DFT results

[optB88-vdW//r²SCAN+rVV10] clean ruthenium (10-10) surface, reaction Hf(NMe2)4 → C8H23HfN4* + H* (by C-H scission; Hf(NMe2)4 = tetrakis(dimethylamido)hafnium) at a full inhibitor layer of aniline (bound by aniline → C6H6N* + ½ H2; 3.3 per nm²), surface cell area 0.92 nm² (remark: not checked against measurements; an unconfirmed saddle; its electronic state is in doubt; r2SCAN+rVV10's magnetism here may be an artefact; the inhibitors move aside, over an unknown barrier): transition-state energy referenced to the reactants at infinite separation = 0.72 eV, ΔE‡ shift of the TS level by the inhibitor (inhibited − uninhibited, best site on each) = 4.53 eV